At the PBE level, GdPd6Pt (space group Fm-3m, no. 225) shows a mean atomic volume of 16.4 Å³ per atom.
At the r2SCAN level, CsMgSb (space group P6_3/mmc, no. 194) shows a mean atomic volume of 41.2 Å³ per atom.